DFT results

ZrPt₄Pd(010) slab (space group Cmcm), t_film = 11.9 Å | r2SCAN meta-GGA | surface energy γ: 2.32 J/m²
CrPd₂Au (space group P4/mmm), Ni dopant on a Cr site, substituted fraction x = 1/8 | r2SCAN meta-GGA (remark: doubtful) | average DOS within approximately ±0.4 eV of the Fermi level: 0.843 states/eV per atom | spin polarization around the Fermi energy: 47.43 %
CoNiCu (space group P4mm), neutral Co on the Ni site (next to 4 Cu and 8 Ni), 54 atoms/cell | DFT (PBEsol) (remark: doubtful) | total magnetization of the cell: 40.97 μ_B
Ga₄Al₃As₇ (space group C2), neutral O interstitial defect, vs. pure elements, 28 atoms/cell | DFT-LDA (remark: doubtful: it includes the strain energy of another functional's geometry) | ΔE_f: -2.07 eV
strontium aluminum niobate (space group Fm3̄m), Re dopant on a Nb site, substituted fraction x = 1/4 | r2SCAN meta-GGA (remark: doubtful: two programs disagree under PBEsol) | maximum local spin moment: 1.558 μ_B
Mg4Rh2Ag3 (space group P-3m1) | HSE06 hybrid DFT | average DOS within approximately ±0.4 eV of the Fermi level: 0.232 states/eV per atom
V4Rh4Co (space group I4/mmm), (001) surface, 5.5 Å film | r2SCAN meta-GGA (remark: doubtful) | mean nearest-neighbor separation: 2.545 Å | slab thickness between the outermost nuclei: 3.715 Å | minimum nearest-neighbour distance: 2.527 Å
MgNi₆In₅(100) slab (space group C2/m), t_film = 19.6 Å | HSE06 hybrid DFT (remark: doubtful: it includes the strain energy of another functional's geometry) | surface energy γ: 1.15 J/m²